Simulation summary

compound  theory  computed electronic band gap [eV]
elpasolite YNaCs2Br6  HSE06  5.45